First-principles data

[r²SCAN] PdMgF₆ [#149]: density = 4.43 g/cm³, energy above competing phases = 14 meV/atom, cohesive energy = 3.71 eV/atom; vs lab value: PdMgF6 (LiSbF6 type, R-3): density 4.21 g/cm³ (X-ray)
[r2SCAN+D4] Ag₂Li₄PoTe₂ [#164]: density = 5.47 g/cm³
[r²SCAN] MoHf [#221]: density = 12.56 g/cm³, cohesive energy = 5.97 eV/atom, states at Fermi level = 1.615 per eV per atom
[r2SCAN+U] GaCrF6 [Imma]: calculated least direct gap = 3.82 eV, calculated band gap with spin-orbit coupling = 3.79 eV
[strained cells' stresses (r2SCAN+rVV10)] TaCu₂LiTe₄ [#111], temperature: 600, bands: hse06, carriers: holes, doping: 19: longitudinal modulus, as AMSET was given it = 40 GPa
[r²SCAN] WTaC₂ [#194]: net magnetic moment = 0.00 μB/atom
[PBEsol, with HSE06's band energies] RhGa₃Zn₂O₈ [#166], carriers: electrons: acoustic phonons' share of the electrons' resistance, to the nearest 5% = 0.00 %, electrons' density-of-states mass on HSE06's bands = 0.30 mₑ
[r²SCAN] HfN [#194]: formation energy = -1.77 eV/atom; vs lab value: HfN (Fm-3m): formation enthalpy -369.3 kJ/mol (298 K)